Simulation summary

Compound & Symmetry & Case & Method & Remark & Result \\
\hline
tetragonal ordered In$_{0.2}$Al$_{0.8}$ & I4/mmm, no. 139 & - & PBE & - & average DOS within approximately ±0.2 eV of the Fermi level 0.432 states/eV per atom \\
orthorhombic CsTlBrF$_2$ & Imm2, no. 44 & - & r2SCAN+D3(BJ) & - & E$_{form}$ -2.11 eV/atom \\
BiAsSTe$_2$ & - & nanosheet & LDA & doubtful & CBM depth below vacuum 4.36 eV \\
tetragonal Ti-Ta-Ru compound TiTaRu$_2$ & P4/mmm, no. 123 & +1% [001] uniaxial strain & PBE & - & theoretical band gap 0.00 eV \\
trigonal HfW$_2$CN$_2$ & P$\bar{3}$m1, no. 164 & - & MACE-MPA-0 (machine-learned potential) & - & C44 72.45 GPa \\
IrCu3Al8 & C222 & +1% biaxial strain in the (001) plane & r2SCAN & doubtful & elastic strain energy 1.858 meV/atom \\
CuAlTe2 & P3m1 & - & PBEsol & - & volume 27.0 Å³ per atom \\
HfCl4 & P2/c & -1.5% biaxial strain in the (001) plane & PET-OMat-S+D3(BJ) (machine-learned potential) & - & elastic strain energy 0.756 meV/atom; average in-plane stress (tensile positive) -0.316 GPa \\
Ba2TiMoO6 & P4/mmm & -0.5% biaxial strain in the (001) plane & PET-OMAD-S (machine-learned potential) & - & elastic strain energy 0.724 meV/atom; average in-plane stress (tensile positive) -1.842 GPa \\
monoclinic hafnium tantalum nickel silicide (Hf$_2$TaNi$_2$Si$_3$) & Cm, no. 8 & -2.4% (001) biaxial strain, out-of-plane dimension fixed & PBEsol & - & theoretical band gap 0.00 eV \\
4H-SnS2 & P63mc & - & PBE+D3(BJ) & - & energy relative to the I$\bar{4}$2d phase -112.8 meV/atom \\
rhombohedral ordered ZnGa$_{1.5}$Al$_{0.5}$O$_4$ & R$\bar{3}$m, no. 166 & - & PBEsol & - & volume 10.2 Å³ per atom \\